Computed values

Crystal  Symmetry  System  Functional  Remark  Result
amorphous In2O3  -  O atom (bonded to 3 In; 1.83 Å from the defect) at interstitial H (charge +1; as a hydroxyl; nearest metals In at 2.5 Å, In at 2.6 Å, In at 2.7 Å, In at 2.8 Å and In at 3.0 Å)  r2SCAN meta-GGA  such values missed their lab check; a learned potential made the glass  quadrupole coupling C_Q of ¹⁷O 3.69 MHz; field-gradient asymmetry η 0.38
orthorhombic Lu<sub>7</sub>Pd<sub>2</sub>Te<sub>2</sub>  Imm2, No. 44  r2SCAN-optimized geometry with lattice parameters a < c < b  PBEsol + Boltzmann transport with a constant relaxation time  the same calculation in r2SCAN missed its lab check on Hall coefficients for a constant mean free path; so anisotropic that a polycrystal's value can lie far from the mean  ordinary weak-field Hall coefficient at 295 K (negative if electron-like) (field along a) -4.67 ×10⁻¹⁰ m³/C; ordinary weak-field Hall coefficient at 295 K (negative if electron-like) (field along b) -2.12 ×10⁻¹⁰ m³/C; ordinary weak-field Hall coefficient at 295 K (negative if electron-like) (field along c) -6.05 ×10⁻¹⁰ m³/C; ordinary weak-field Hall coefficient at 295 K (negative if electron-like) (averaged over directions) -4.28 ×10⁻¹⁰ m³/C
short-circuited IrO<sub>2</sub>(101)/wz-ZnO(0001)/IrO<sub>2</sub>(101) heterostructure with each electrode terminated by its O plane  -  8 cation planes thick, rutile IrO2 strained to fit the film, abrupt single-domain model, planes counted from the interface that the polarization points away from  r2SCAN+rVV10  not checked against measurements  density of states at the Fermi level in cation plane 1 0.080 per eV per cation; density of states at the Fermi level in cation plane 2 0.030 per eV per cation; density of states at the Fermi level in cation plane 3 0.0015 per eV per cation; density of states at the Fermi level in cation plane 4 0.00024 per eV per cation; density of states at the Fermi level in cation plane 5 0.00024 per eV per cation; density of states at the Fermi level in cation plane 6 0.00099 per eV per cation
protolytic ligand exchange Al(CH<sub>3</sub>CH(CH<sub>3</sub>)O)(CH<sub>3</sub>)<sub>2</sub> + HI → Al(CH<sub>3</sub>CH(CH<sub>3</sub>)O)(CH<sub>3</sub>)I + CH<sub>4</sub> in the gas phase  -  -  PBE0-D3(BJ)//ωB97X-D3(BJ)  -  reaction enthalpy at 298 K -159.1 kJ/mol
monoclinic zirconia  P2<sub>1</sub>/c, No. 14  Ge–Ti complex (GeZr–TiZr), most stable configuration of each charge state  HSE06 hybrid DFT  the pair may not be bound; the supercell may bias an open shell's anisotropy; not checked against measurements  lowest principal value of the elastic dipole (positive if it expands the crystal) (charge -3, Fermi level at the valence band top) 4.0 eV; middle principal value of the elastic dipole (positive if it expands the crystal) (charge -3, Fermi level at the valence band top) 4.9 eV; highest principal value of the elastic dipole (positive if it expands the crystal) (charge -3, Fermi level at the valence band top) 19.2 eV
(101)-oriented alpha-cristobalite SiO<sub>2</sub> with 4.9 Q3 Si-OH surface sites per nm²  -  band of the C-C stretch of CH3 bonded to C (mixed with the rock of CH3 bonded to C; antisymmetric N-C stretch of CH2 bonded to C and N; the 3rd highest in wavenumber of 3 such; one mode per cell) at the reacting site after the step O-H* + SiMe3(NEt2) → O-SiMe2(NEt2)* + CH4, in-plane cell area of 1.6 nm²  DFT (PBEsol)  not checked against measurements; the product may have lower forms  infrared intensity (per cell, field normal to the surface) 6.1 km/mol
amorphous oxide of In and Ga in the atomic ratio 1:5  -  O atom (bonded to 1 In and 2 Ga at 1.86 to 2.08 Å), non-defective cell, melt-quench realization 4  LAK on r2SCAN geometries  such values missed their lab check; a learned potential made the glass  quadrupole coupling C_Q of ¹⁷O 4.78 MHz
SiH<sub>2</sub>I<sub>2</sub>(a) → SiH<sub>2</sub>I(a) + I(a) on Si-terminated NbSi<sub>2</sub>(10-12) predosed to a coverage of 16.9 Nb atoms/nm²  -  in-plane cell area 1.53 nm²  rev-vdW-DF2  this method missed its lab check on clean surfaces' barriers; the surface itself rearranges; the layer rearranges into a lower form than its reference; an adsorbed state may be short-lived; the layer has a lower arrangement that the search missed; the layer is metastable; no saddle, as the path falls straight to the products; a reactant or product has no intact minimum; further bonds break past the saddle  energy of the proposed path's top above the separately adsorbed products 3.51 eV
the reaction CH3CH* + O* → CH2CH* + OH* on Ir(100)  -  -  r2SCAN+rVV10//rev-vdW-DF2  the same calculation in rev-vdW-DF2 missed its lab check  activation barrier from the separately adsorbed reactants 0.91 eV
intermediate in the gas-phase ligand metathesis MoHF<sub>5</sub> + BH<sub>3</sub> → MoH<sub>2</sub>F<sub>4</sub> + BH<sub>2</sub>F  -  singlet spin state, has both the bonds the reaction breaks and those it forms, lies off the path  ωB97X-D3(BJ)  -  Mo-F distance (bond that the reaction breaks) 2.14 Å; Mo-F Mayer bond order (bond that the reaction breaks) 0.32; B-H distance (bond that the reaction breaks) 1.37 Å; B-H Mayer bond order (bond that the reaction breaks) 0.45; Mo-H distance (bond that the reaction forms) 1.84 Å; Mo-H Mayer bond order (bond that the reaction forms) 0.51
amorphous In-Ga-Zn oxide (In:Ga:Zn = 2:3:1)  -  Ga atom (bonded to 4 O and 1 H; to 4 O without the defect; 2.04 Å from the defect) at interstitial H (charge -1; as H on metal; nearest metals Zn at 1.7 Å, Ga at 2.0 Å, In at 2.2 Å, In at 2.3 Å and Zn at 2.9 Å)  r2SCAN meta-GGA  such values missed their lab check; a learned potential made the glass; usually not the lowest form at this charge  quadrupole coupling C_Q of ⁷¹Ga 13.8 MHz; field-gradient asymmetry η 0.72
single Al adatom on a 3% biaxially stretched Al(111) surface  -  -  DFT (PBEsol)  the same calculation in r2SCAN+rVV10 missed its lab check on metal adatoms  adsorption energy from the free atom (negative if bound) -3.154 eV
metathesis reaction Si(OCH<sub>3</sub>)<sub>4</sub>(g) + SiH<sub>3</sub>N(CH<sub>3</sub>)<sub>2</sub>(g) → Si(N(CH<sub>3</sub>)<sub>2</sub>)(OCH<sub>3</sub>)<sub>3</sub>(g) + SiH<sub>3</sub>OCH<sub>3</sub>(g)  -  -  r2SCAN-D4//ωB97X-D3(BJ)  not checked against measurements  transition-state enthalpy at 298 K (relative to the separated reactants, singlet path, step 1 of 2) 38.3 kJ/mol
the reaction Sc(MeCp)3* → Sc(MeCp)2* + (MeCp)* on Al/Sc-terminated Al3Sc(111) precovered with 6.9 CH3 per nm²  -  2.03 nm² cell  r2SCAN+rVV10//rev-vdW-DF2  the same calculation in rev-vdW-DF2 missed its lab check on clean surfaces' barriers; only an estimate, as no saddle converged  activation barrier from the adsorbed reactant 2.06 eV; energy of the transition state relative to the gas-phase reactant 1.44 eV
wet-etch step in which aqueous OH⁻ and N(CH<sub>3</sub>)<sub>4</sub>⁺ together break the Ge-Si bond of the SiGe model GeH(OH)<sub>2</sub>-SiH<sub>3</sub>  -  1 M pre-complexed etchant, +3 explicit H2O, associative route  ωB97M-V/SMD//B3LYP-D4  this method missed its lab check  electronic energy of the reactant complex relative to the separated reactants -61.9 kJ/mol; electronic energy of the first transition state relative to the separated reactants (Ge-O forms and 2 H transfers) -30.4 kJ/mol; electronic energy of the first intermediate relative to the separated reactants (adduct) -57.1 kJ/mol; electronic energy of the second transition state relative to the separated reactants (Ge-Si breaks) 5.6 kJ/mol; electronic energy of the second intermediate relative to the separated reactants (with the bond broken and a new group on the center) -2.4 kJ/mol; electronic energy of the third transition state relative to the separated reactants (H transfer) 19.0 kJ/mol
(100)-oriented Si<sub>0.5</sub>Ge<sub>0.5</sub> with a 2×1 surface whose dimer atoms each carry one H  -  etch step H2O2(g) → H2O (near the surface, with no covalent bond to it) + O (on a further Ge and a further Si), with the surface's Ge-Si parted (the first reaction of H2O2 near the Ge-Si dimer bond of (*Ge)(*Si)(*SiH)GeH), at a site with one Ge that starts bonded to H at 1.54, Si at 2.40, Si at 2.46 and Ge at 2.44 Å, 1.22 nm² cell  r2SCAN+rVV10  one random arrangement of the alloy  zero-point correction to the activation barrier (from the adsorbed state) -0.04 eV; zero-point correction to the transition-state energy (relative to the separated reactants) -0.02 eV; zero-point correction to the adsorption energy before reaction 0.02 eV; zero-point correction to the reaction energy (from the separated reactants to the product) 0.01 eV
hexagonal vanadium nitride (VN)  P-6m2, No. 187  Ta in solid solution, chemical-potential range limited by precipitation of the pure elements or by vacancies forming spontaneously, without other compounds as competing phases  RPBE on r2SCAN geometries  the same calculation in r2SCAN missed its lab check  equilibrium activation energy of diffusion by V vacancies, from its most stable site (V-rich) 6.50 eV; equilibrium activation energy of diffusion by V vacancies, from its most stable site (N-rich) 4.55 eV
Ge–Si bond oxidation in Ge(OH)F<sub>2</sub>-SiH<sub>3</sub> (SiGe model cluster) by aqueous HO<sub>2</sub>⁻  -  with 3 extra water molecules treated explicitly, 1 mol L⁻¹ etchant, oxidation via a multistep mechanism  ωB97M-V/SMD//B3LYP-D4  this method missed its lab check  Gibbs energy of the reactant complex relative to the separated reactants (25 °C) -12.5 kJ/mol; Gibbs energy of the first transition state relative to the separated reactants (Ge-O forms and 2 H transfers, 25 °C) 15.4 kJ/mol; Gibbs energy of the first intermediate relative to the separated reactants (adduct, 25 °C) 6.9 kJ/mol; Gibbs energy of the second intermediate relative to the separated reactants (with the bond broken and nothing in its place, 25 °C) -110.4 kJ/mol; Gibbs energy of the third transition state relative to the separated reactants (2 Ge-O bonds form and O-O breaks, 25 °C) -41.3 kJ/mol; Gibbs energy of the product complex relative to the separated reactants (25 °C) -511.9 kJ/mol
diamond cubic Si  Fd-3m  Te on Si's site next to interstitial F, charge 0, spin 1/2, about C3v symmetry, nucleus: Si with 4 Si at 2.35 to 2.36 Å, 5.79 Å from the atom with the most spin, mean of 6 alike  HSE06 hybrid DFT  the cell is far too small for this state; sensitive to the k-mesh; the isotropic part lacks core polarization  isotropic ²⁹Si hyperfine coupling a -18.5 MHz; axial ²⁹Si hyperfine coupling b (A∥ = a + 2b) -0.33 MHz
amorphous indium tin zinc oxide (In:Sn:Zn = 4:1:1 in atomic ratio) with interstitial hydrogen  -  realization no. 1 of the 150-atom cell, electron chemical potential at the CBM, atomic reference ½H<sub>2</sub>  HSE06 hybrid DFT  a learned potential made the glass; not checked against measurements  formation energy at the most stable site (charge +1) -1.43 eV; formation energy at the most stable site (charge -1, counting only the hydride at -1) 0.97 eV
TaSi2  P6222  added Mg atom, having taken the site of one Si, which it pushed off  r2SCAN meta-GGA  -  magnetic moment of Mg 0 μB; relaxation volume 22.9 Å³; shortest Mg-Si distance 2.31 Å; shortest Mg-Ta distance 2.55 Å
hydroxylated α-Al2O3(0001), with 5.1 terminal OH and 5.1 bridging OH per nm²  -  recoil ejection of Al(OH) from the surface, single 14.98 eV recoil event, entire Al(OH) fragment knocked perpendicularly away from the surface, initially held by 3 Al–O bonds with its Al atom 2.31 Å lower than the highest atom, lateral cell area 1.37 nm², 0 K  r2SCAN molecular dynamics  -  gain in potential energy (at 6.62 fs) 1.82 eV; gain in potential energy (at 13.56 fs) 5.00 eV; gain in potential energy (at 23.37 fs) 8.89 eV; gain in potential energy (at 35.37 fs) 11.44 eV; gain in potential energy (at 54.87 fs) 12.51 eV; gain in potential energy (at 80.32 fs) 12.73 eV
freestanding MgO thin film with (100) surfaces and 7 cation layers derived from the Fm-3m rocksalt structure  -  1 Ca (on Mg) per 79 Å² 3×3 cell, clean faces, dopants in the first cation layer  r2SCAN+rVV10  not checked against measurements  mean change on doping in the bond vectors of cation layer 1 (counted from the face near the dopants) 0.09 Å; mean change on doping in the bond vectors of cation layer 2 (counted from the face near the dopants) 0.02 Å; mean change on doping in the bond vectors of cation layer 3 (counted from the face near the dopants) 0.01 Å; mean change on doping in the bond vectors of cation layer 4 (counted from the face near the dopants) 0.00 Å; mean change on doping in the bond vectors of cation layer 5 (counted from the face near the dopants) 0.00 Å; mean change on doping in the bond vectors of cation layer 6 (counted from the face near the dopants) 0.00 Å
gaseous WH2F4  -  name: tetrafluorodihydridotungsten  binary-encounter-Bethe (BEB) theory on G0W0 levels//ωB97X-D3(BJ)  not checked against measurements  electron-impact ionization rate coefficient (Maxwellian electrons, kT = 2 eV) 4.4e-17 m³/s; electron-impact ionization rate coefficient (Maxwellian electrons, kT = 3 eV) 6.2e-16 m³/s; electron-impact ionization rate coefficient (Maxwellian electrons, kT = 5 eV) 6.2e-15 m³/s; electron-impact ionization rate coefficient (Maxwellian electrons, kT = 10 eV) 4.5e-14 m³/s
ordered Hf<sub>0.5</sub>Zr<sub>0.5</sub>O<sub>2</sub>  Pc, No. 7  Si–W complex (SiHf–WHf), polar orthorhombic phase, Hf and Zr in alternate (001) planes, charge -1, spin 3/2, about C1 symmetry, nucleus: O with 1 Zr at 2.09 Å, 1 W at 2.13 Å and 1 Hf at 2.14 Å, 2.13 Å from the atom with the most spin  PBEsol on HSE06 geometries  -  isotropic ¹⁷O hyperfine coupling a 2.02 MHz; axial ¹⁷O hyperfine coupling b (A∥ = a + 2b) 1.62 MHz; net spin on the atom (in its Voronoi cell) 0.105 electrons
gas-phase protonolysis Si(CH<sub>3</sub>)<sub>3</sub>(N(CH<sub>3</sub>)<sub>2</sub>) + CH<sub>3</sub>CH<sub>2</sub>OH → Si(CH<sub>3</sub>)<sub>3</sub>(OCH<sub>2</sub>CH<sub>3</sub>) + HN(CH<sub>3</sub>)<sub>2</sub>  -  -  ωB97X-D3(BJ)  -  activation entropy at 298 K and 1 bar (from separated reactants, singlet path) -190.5 J/(mol K); zero-point contribution to the activation enthalpy (from separated reactants, singlet path) 1.0 kJ/mol
tetragonal titanium trialuminide (Al<sub>3</sub>Ti)  I4/mmm, No. 139  suspended (101)-oriented film, 1.83 nm in thickness,, tI8 D0₂₂ lattice, 21-layer slab cut 0.87 Å above the next Al layer, Al termination top and bottom  RPBE on rescaled r2SCAN geometries  this method missed its lab check on elements' work functions  work function 3.96 eV
N-covered InP(110) at a coverage of 2.7 N atoms/nm², starting from the clean surface  -  reaction N(g) → N(surface), surface area of 1.47 nm² per cell  HSE06//r2SCAN+rVV10  r2SCAN+rVV10 missed its lab check on metals; a rebuilt layer, which a real surface needn't reach  mean reaction energy (from zero up to this coverage) -4.61 eV
surface reaction Al(C<sub>2</sub>H<sub>5</sub>)<sub>3</sub>_ads → Al(C<sub>2</sub>H<sub>5</sub>)<sub>2</sub>_ads + C<sub>2</sub>H<sub>5</sub>_ads at the Al/Ru-terminated (110) surface of RuAl  -  -  rev-vdW-DF2  -  Al-C distance in the transition state (breaking bond) 3.20 Å; magnitude of the transition state's imaginary frequency (rigid slab) 213 cm-1; net Bader charge on the adsorbate in the transition state 0.22 e; zero-point correction to the forward barrier 0.00 eV
the Si vacancy on Si-terminated MnP-type PdSi(001)  -  ideal cut, lowest-energy termination  r2SCAN meta-GGA  not checked against measurements; its lowest form is 2 × Si vacancy plus Si adatom; a lower form of the defect may exist; may depend on the cell's size; may not be converged with the cell's size; this ideal face wouldn't be stable in equilibrium  effective formation energy (against the bulk, stoichiometric crystal at 300 °C) -2.04 eV
beta-Si3N4  P63/m  Ge on Si's site next to interstitial H, net spin 0 μB at charge +1 and 1 μB at charge 0  HSE06 + one-dimensional multiphonon theory  it has rearranged away from the named sites; one charge is never the lowest (negative U); one vibration describes it poorly; from an extrapolated curve; other routes probably dominate; such values missed their lab check badly, and real capture can be far faster  direct multiphonon capture cross-section at 300 K (electron capture at charge +1) 5e-23 cm²; direct multiphonon capture cross-section at 450 K (electron capture at charge +1) 9.9e-20 cm²; direct multiphonon capture coefficient at 300 K (electron capture at charge +1) 6.9e-16 cm³/s; activation energy of the capture cross-section near 300 K (electron capture at charge +1) 0.59 eV
4-cation-layer (0001) free-standing slab of La<sub>2</sub>O<sub>3</sub> in the hexagonal P-3m1 phase  -  indexed on a 3.9 × 3.9 × 6.1 Å cell, 2×2 supercell, 1 O per face each replaced by 2 F, per 53 Å² cell  PBEsol on r2SCAN+rVV10 geometries  not checked against measurements; it may have no barrier to the lower form; only metastable  surface energy (mean of both faces, relative to the crystal and free HF and H2O at 0 K) 0.14 J/m²; energy relative to the bulk hexagonal (P-3m1) phase and free HF and H2O at 0 K 58.3 meV per cation; energy change from the bare film (per O replaced by 2 F, taking up HF and giving off H2O, negative if favorable) -2.182 eV; magnitude of the difference between its faces' vacuum levels 0.06 eV